Calculated properties

Q: What does HSE06 hybrid DFT give for Ba2NiAgN (P4/mmm)?
A: The compression modulus is 54 GPa.

Task: estimate the PET-OMat-S (machine-learned potential) result for HfIr4Ti3Y2 (C222).
Answer: compression modulus 141 GPa